| crystal | space group | case | functional | energy of substitution [eV] |
|---|---|---|---|---|
| monoclinic Al₄Mo | No. 8 | Bi incorporated on the Mo sublattice (BiMo) (11-fold site), 1-in-6 replacement | r2SCAN+SOC | 4.19 |